At the DFT-r2SCAN level, Mg6PtAg (R-3m, rhombohedral) shows an absorption of a small sphere in water (400 to 700 nm) of 15 μm²/μm³ and an absorption of a small sphere in water (700 to 1350 nm) of 5.5 μm²/μm³.

According to DFT-r2SCAN, ZrMnC (P-62m, hexagonal) has an absorption of a small sphere in water (400 to 700 nm) of 14 μm²/μm³ and an absorption of a small sphere in water (700 to 1350 nm) of 4.3 μm²/μm³.